First-principles data

Within r2SCAN, the (100) facet of Fe4CoPt3 (I4/mmm, no. 139) (9.4 Å slab) is found to have a work function of 4.8 eV.